DFT results

Au1 O1 P2 Y2 [C2/m, monoclinic], point defect S_O, site fraction 1/6 / HSE12 (remark: doubtful: the average over energy may be far from the value at the Fermi level itself, and can even change the other way) / density of states within about 0.4 eV of the Fermi level 0.025 states/eV per atom
Heusler ScCu2Al, (110) surface plane, 4.3 Å thick / PBEsol / theoretical band gap 0.00 eV